Computed values

CdCo₂O₃ (space group C2/m, no. 12) (+2% biaxial strain in the (001) plane, other dimensions held) was studied in DFT-PBE, where its net magnetic moment equals 0.0 μB per atom. Within MACE-MPA-0 (machine-learned potential), BaSrZr₂O₆ (space group Pmm2, no. 25) is found to have a volume of 15 Å³ per atom. TaSi₂C₃ (space group P3m1, no. 156) was studied in DFT-r2SCAN, where its formation energy equals -0.2 eV per atom. Within PBE0@PBE, an ultrathin sheet of WMoS₄ is found to have an ionization potential of 6.4 eV. Within r²SCAN+D3(BJ), trigonal lithium niobate (remark: doubtful) is found to have a mean electron effective mass of 1.13 electron masses. Within DFT-PBEsol, Zr₅CN₄ (space group C2/m, no. 12) (+2% biaxial strain in the (100) plane) is found to have a calculated band gap of 0.0 eV. PbCdSSe (space group P6₃mc, no. 186) (-2.25% uniaxial strain along [0001]) was studied in DFT-PBE, where its mean transverse strain equals 0.523 %. Within MACE-MPA-0 (machine-learned potential), RuCoPdSi₆ (space group I4mm, no. 107) (remark: without LO-TO splitting) is found to have a highest zone-center phonon frequency of 353 cm⁻¹. An ultrathin sheet of Ge₃BiSb₅Te₁₂ was studied in DFT-r2SCAN, where its electron affinity equals 4.2 eV. Within MEAM (force field), MnFeCo₂Ni₄ (space group C2/m, no. 12) (-2.4% uniaxial strain along [001]) is found to have an energy relative to the unstrained cell of 4.766 meV/atom and a uniaxial stress, positive in tension of -5.873 GPa. GaAlNAs (space group P3m1) was studied in DFT-PBEsol, where its formation energy equals -0.4 eV per atom. Ag₂GaVTe₄ (space group I4̄, no. 82) was studied in DFT-PBE, where its net magnetic moment equals 0.2 μB per atom. GaScN₂ (space group Cm, no. 8) (on the lattice of GaAlN2) was studied in DFT-PBEsol, where its calculated band gap equals 2.9 eV. Within BLYP, a sheet of InI3 (remark: without LO-TO splitting) is found to have a highest zone-center phonon frequency of 159 cm⁻¹. Sc₃Y₂N₅ (space group I4/mmm, no. 139) was studied in DFT-PBEsol, where its volume equals 13 Å³ per atom. Within WC, beta′-ZnAg (space group Pm-3m) is found to have a Poisson's ratio (Hill average) of 0.381. GeSi₃O₈ (space group C2, no. 5) (+1% biaxial strain in the (001) plane) was studied in rev-vdW-DF2, where its hole mass (harmonic mean over directions) equals 2.226 m_e. ScGaAlN₃ (space group P3m1, no. 156) was studied in DFT-PBE, where its lattice constant a equals 3.051 Å, its lattice constant c equals 7.392 Å, its density equals 5.120 g/cm³, its mean distance to the nearest neighbour equals 2.125 Å, its shortest distance from Sc to its first shell of neighbours equals 2.203 Å and its longest distance from Sc to its first shell of neighbours equals 2.207 Å. Within DFT-PBE, Co6ZrSiGe5 (space group P-6m2) is found to have a formation energy of -0.3 eV per atom. Within PBE+D3(BJ), LaSbN₂Br₂ (space group Pmm2, no. 25) is found to have a formation energy of -0.6 eV per atom. ScGa3N4 (space group P-6m2) (at 4.5 GPa) was studied in PET-OMat-S (machine-learned potential), where its volume equals 12 Å³ per atom. Bi₃TiAl₂O₉ (space group P4/mmm, no. 123) (at 8 GPa) was studied in DFT-PBEsol, where its calculated band gap equals 0.0 eV. Si₃Sn (space group Cm, no. 8) (on the lattice of Ga3Sn) was studied in DFT-PBEsol, where its mean distance to the nearest neighbour equals 2.530 Å and its mean distance from the Si site to its 7 nearest neighbours equals 2.854 Å. CuIn₃As₂Se₂ (space group P4̄m2, no. 115) (-3% uniaxial strain along [110]) was studied in PET-MAD-S 1.6 (machine-learned potential), where its energy relative to the unstrained cell equals 3.103 meV/atom and its uniaxial stress, positive in tension equals -1.179 GPa.